Calculated properties

amorphous InGaZnO4 (cooled at 270 K/ps), Ga atom (bonded to 4 O; to 5 O without the defect; 2.07 Å from the defect) at an O vacancy (charge +2; the missing O was bonded to 2 Ga and 1 Zn; nearest metals Ga at 2.1 Å, Ga at 2.7 Å, Zn at 2.7 Å, Ga at 3.4 Å and Zn at 3.9 Å) by HSE06 on r2SCAN geometries (remark: such values missed their lab check; a learned potential made the glass) => gallium-71 quadrupolar coupling C_Q 10.8 MHz